Simulation summary

CuAl(PO4)F [P-1] was studied in r2SCAN meta-GGA, where its bulk modulus equals 101 GPa.

Zr₇Hf₂Mg₃Li₁₂N₁₈ [C2/m] was studied in r2SCAN meta-GGA, where its bulk modulus equals 155 GPa.